First-principles data

compound	symmetry	functional	E_f [eV per atom]
TiNiP	P-6m2	PBEsol	-1.02
LiTiPtAl	F-43m, no. 216	PBEsol	-0.86
Hf2ZrTa3Fe6	Cmmm	PBEsol	-0.24
Cu3Ni2	C2/m, no. 12	HSE06	0.16